Computed values

SevenNet-0 (machine-learned potential) gives Bi2 Ni1 Pt1 (P-3m1) a shear modulus (Hill average) of 22.70 GPa, a Young's modulus (Hill average) of 63.60 GPa, an elastic constant C11 of 136.1 GPa, an elastic constant C12 of 98.58 GPa, an elastic constant C13 of 85.85 GPa and an elastic constant C33 of 148.8 GPa.

DD-r²SCANH+SOC predicts that ordered Hg0.2Zn0.8Te (R3m) (at 2 GPa) has a calculated band gap of 1.3 eV.

r2SCAN predicts that Li6PN (P-3m1) (2 + 2 superlattice) has an electron effective mass of 0.32 m_e.

PET-MAD-S 1.6+D3(BJ) (machine-learned potential) predicts that BeZnTe2 (I-42d) has a volume of 25 Å³/atom.

r2SCAN predicts that B2 Ba1 Ge1 O6 (R-3) (+1.5% uniaxial strain along [0001]) has a volume of 12 Å³/atom.

MS-B86bl gives YAu2Mg2 (I4/mmm) (on the lattice of YAu2Al2) a calculated band gap of 0.0 eV.

HSE06 gives ordered In0.625Al0.375As (Cm) (remark: without LO-TO splitting) a highest zone-center phonon of 357 cm-1.

M06 predicts that ordered Mg0.75Cd0.25O (Pmmm) has a calculated band gap of 4.3 eV.

LDA gives As1 Ga4 N1 P2 (I-42m) (+3.6% shear strain between [110] and [001]) a calculated smallest direct gap of 0.627 eV.

PET-MAD-S 1.6 (machine-learned potential) gives ScPtSn (P63mc) a bulk modulus of 97 GPa.

HSE12 gives Al2 As1 In2 N3 (Cmm2) a calculated smallest direct gap of 0.244 eV.

PBEsol predicts that Al3Au2Zn (P4/mmm) has a lowest optical phonon at the zone centre (negative if imaginary) of 39.17 cm⁻¹.